Calculated properties

According to HISS, a Si dangling bond (backed by two Si and one O) with added O near the interface of HfO2/SiO2 on Si(001) (interface 1 (SiO2 on the upper Si(001) face), 0.6 Å into the Si) (remark: one site in one model; the site was built around H, so may be tight; a lower structure may be missing; the passivant also bonds to other atoms; not checked against measurements) has an energy gain on capture of a free O atom (positive if bound) without change of the charge state -1 of 6.77 eV and an O binding energy with respect to the isolated atom, Fermi energy at the conduction-band edge of Si (positive if binding is favourable) of 6.49 eV. According to HSE, a Si dangling bond (backed by two C and one O) with added H near the interface of SiO2 on 3C-SiC(001) (0.8 Å into the 3C-SiC from interface 1) (remark: one site in one model; shallow levels aren't counted; a lower structure may be missing) has a stable charge across the gap of 3C-SiC of 0.00 e.